Computed values

We ran r2SCAN meta-GGA on Pd15InSn4 (space group P4/mmm) and found that its E_f is -0.5 eV atom⁻¹.

We ran r2SCAN meta-GGA on orthorhombic Ba3Rh3In (space group Cmcm, orthorhombic) and found that its interband ε_2 at 0.5 eV is 30, its interband ε_2 at 0.75 eV is 28, its interband ε_2 at 1 eV is 24, its interband ε_2 at 1.25 eV is 20, its interband ε_2 at 1.5 eV is 22 and its interband ε_2 at 2 eV is 18.

We ran r2SCAN meta-GGA on LaCoNiP2 (space group I-4m2) and found that its ⟨q_Bader⟩(La) is 1.55 e, its ⟨q_Bader⟩(Co) is 0.19 e, its ⟨q_Bader⟩(Ni) is 0.06 e and its ⟨q_Bader⟩(P) is -0.90 e.

When monoclinic La4RuZn (space group C2/c, monoclinic) is calculated with r2SCAN meta-GGA, the ⟨q_Bader⟩(La) is 0.95 e, the ⟨q_Bader⟩(Ru) is -2.05 e and the ⟨q_Bader⟩(Zn) is -1.75 e.

We ran r2SCAN meta-GGA on Sr2Sn3 (space group Immm) and found that its density of electronic states at ε_F is 0.47 per eV per atom.

When SrFeF5 (space group C2/c) is calculated with r2SCAN+U, the net spin moment is 0.0 Bohr magnetons per atom.

When CsCaHgBr5 (space group C2/c) is calculated with r2SCAN+rVV10, the E_f is -1.6 eV atom⁻¹.

When monoclinic Tl2AgNpCl8 (space group P2/m, monoclinic) is calculated with r2SCAN+rVV10, the N(E_F) with SOC is 0.25 per eV per atom.

When trigonal TlPbFeF6 (space group P3, trigonal) is calculated with r2SCAN+U shifted to the HSE06 gap, the direct absorption edge (α = 1 μm⁻¹) is 3.87 eV, the calculated absorption onset energy minus bandgap is 0.09 eV, the direct absorption edge (α = 10 μm⁻¹) is 4.86 eV, the optical absorption coefficient for vertical transitions at a wavelength of 589 nm is 0.00 per μm and the ideal solar cell efficiency for a 0.5 μm thick absorber with direct absorption only is 0.1 %.

When orthorhombic ZrFeGa (space group Imma, orthorhombic) is calculated with r2SCAN meta-GGA, the E_f is -0.4 eV atom⁻¹.

When tetragonal Sc5ZrRh4 (space group P4/mmm, tetragonal) is calculated with r2SCAN meta-GGA, the mean Bader atomic volume of scandium is 10.9 Å³, the mean Bader atomic volume of zirconium is 29.4 Å³ and the mean Bader atomic volume of rhodium is 24.0 Å³.

We ran r2SCAN+U+rVV10 shifted to the HSE06 gap on trigonal Cs3KMn2Cl8 (space group P-3m1, trigonal) and found that its n_o(589 nm) is 1.62 and its n_c(589 nm) is 1.66.

When Sc3Cu9Ga2 (space group Immm) is calculated with r2SCAN meta-GGA, the ρ × λ (worst axis) is 17.4 ×10⁻¹⁶ Ω m².

We ran r2SCAN+rVV10 on C13H8Cu2N2O5 (space group C2/c) and found that its magnitude of the Cu quadrupole coupling constant is 35.7 MHz and its highest-frequency Cu NQR line is 18.0 MHz.

We ran r2SCAN+rVV10 on orthorhombic K2TlI3 (space group Immm, orthorhombic) and found that its calculated E_g^dir is 3.66 eV and its calculated E_g^SOC is 3.12 eV.

We ran r2SCAN+rVV10 shifted to the HSE06 gap on monoclinic Cs3PrTm2Se6 (space group C2/m, monoclinic) (remark: 4f levels left out) and found that its direct absorption edge (α = 1 μm⁻¹) is 3.25 eV, its calculated absorption onset energy minus bandgap is 0.68 eV, its direct absorption edge (α = 10 μm⁻¹) is 3.37 eV, its optical absorption coefficient for vertical transitions at a wavelength of 589 nm is 0.00 per μm and its ideal solar cell efficiency for a 0.5 μm thick absorber with direct absorption only is 2.2 %.

When monoclinic C10H8Cl4O6Pb (space group C2/c, monoclinic) is calculated with r2SCAN+rVV10, the average electron effective mass is 4.20 m_e.

We ran r2SCAN meta-GGA on cubic Sc2NiPd (space group Fm-3m, cubic) and found that its ħω_p is 6.41 eV, its √⟨v_F²⟩ is 6.45 ×10⁵ m/s and its product of electrical resistivity ρ and carrier mean free path λ is 7.90 ×10⁻¹⁶ Ω m².

When orthorhombic CaSiN2 (space group Pna21, orthorhombic) is calculated with r2SCAN meta-GGA, the E_hull is 21 meV/atom, the cohesive energy of the solid is 5.51 eV atom⁻¹ and the volumetric mass density is 3.22 g/cc.

When orthorhombic Cr5Ir (space group Cmmm, orthorhombic) is calculated with r2SCAN meta-GGA, the N(E_F) with SOC is 0.65 per eV per atom and the E_coh with spin-orbit coupling is 3.99 eV atom⁻¹.

We ran r2SCAN meta-GGA on orthorhombic ZrNb2B4 (space group Immm, orthorhombic) and found that its E_f is -0.9 eV atom⁻¹.

We ran r2SCAN+rVV10 on tetragonal LaYO2Br2 (space group P4mm, tetragonal) and found that its V/N is 21 Å³/atom.

When SnMo6S8 (space group R-3) is calculated with HSE06 hybrid DFT, the calculated bandgap is 0.0 eV. As measured, it has a band gap of 0 eV (Chevrel phase, rhombohedral, a metal, no gap).

When orthorhombic Zr5Ir2In4 (space group Pbam, orthorhombic) is calculated with r2SCAN meta-GGA, the Zr–Ir nearest-neighbor distance is 2.68 Å, the Ir–In nearest-neighbor distance is 2.89 Å and the Zr–In nearest-neighbor distance is 3.09 Å.

We ran r2SCAN meta-GGA on monoclinic Y4CuPSe2 (space group P2/m, monoclinic) and found that its 4p orbital population per Se atom (occupied states) is 4.6 and its occupied Se 4p band center relative to the Fermi level is -4.55 eV.

We ran r2SCAN meta-GGA on LaAg2Sn (space group P63/mmc) and found that its electric field gradient V_zz at Sn is -5.24 ×10²¹ V/m² and its (V_xx − V_yy)/V_zz at the Sn site is 0.00.

When triclinic C10H7BrClNO (space group P-1, triclinic) is calculated with r2SCAN+rVV10, the ⟨q_Bader⟩(C) is 0.21 e, the ⟨q_Bader⟩(H) is 0.10 e, the ⟨q_Bader⟩(O) is -1.14 e, the ⟨q_Bader⟩(N) is -1.24 e, the ⟨q_Bader⟩(Br) is -0.19 e and the ⟨q_Bader⟩(Cl) is -0.26 e.

We ran r2SCAN meta-GGA on tetragonal Pd12In3Ga (space group P4/mmm, tetragonal) and found that its CIE L* is 85, its a* (CIELAB colour) is -1, its yellowness (b*) is 6 and its chroma in the CIE L*a*b* colour space is 6.

When monoclinic C16H10CrO6S (space group P21/m, monoclinic) is calculated with HSE06 hybrid DFT, the calculated E_g^dir is 2.82 eV and the calculated E_g^SOC is 2.82 eV.

We ran r2SCAN meta-GGA on Pd6In2B (space group Fm-3m) (remark: metallic, and in good metals electrons carry most of the heat) and found that its bulk/shear modulus ratio is 4.43, its P-wave velocity V_P is 4.43 km s⁻¹, its transverse elastic wave velocity v_t is 1.85 km s⁻¹, its Debye sound velocity v_D is 2.09 km s⁻¹, its characteristic Debye temperature Θ is 251 K and its κ_L,min is 0.74 W/m-K.

We ran r2SCAN meta-GGA on tetragonal Pt9Sn2Ge (space group P4/mmm, tetragonal) and found that its interband ε_2 at 0.5 eV is 12, its interband ε_2 at 0.75 eV is 14, its interband ε_2 at 1 eV is 18, its interband ε_2 at 1.25 eV is 21, its interband ε_2 at 1.5 eV is 25 and its interband ε_2 at 2 eV is 39.

We ran r2SCAN meta-GGA on RbTlAgF3 (space group P21/m) and found that its electron mass 2° off the c-axis is 0.45 m_e, its b-axis electron effective mass is 0.90 m_e and its m_n* at 2° to the bc-plane normal is 28 m_e.